GdNiGa₄ (space group Cmcm) by r2SCAN → elastic constant (C44) 44.4 GPa, elastic constant (C55) 70.8 GPa, elastic constant (C66) 51.5 GPa
MgCu₈Zn₂ (space group Immm) by r2SCAN → plasma frequency 7.26 eV, rms Fermi velocity 9.64 ×10⁵ m/s, resistivity times mean free path 9.43 ×10⁻¹⁶ Ω m², lowest plasma frequency 6.92 eV, highest plasma frequency 7.77 eV, resistivity times mean free path along best axis 8.80 ×10⁻¹⁶ Ω m²
Sc₂Zr₄In₃ (space group C2/m) by r2SCAN → elastic constant (C46) 11.4 GPa
GdHg3 (space group P63/mmc) by r2SCAN → permittivity at 633 nm (ε1) -8.9, permittivity at 633 nm (ε2) 14